r2SCAN meta-GGA predicts that Li4RhH5 (I4/mmm) has a Bader charge on H of -0.62 e.
r2SCAN meta-GGA predicts that Ba2Pt3H12 (I4/mmm) has a Bader charge on H of -0.28 e.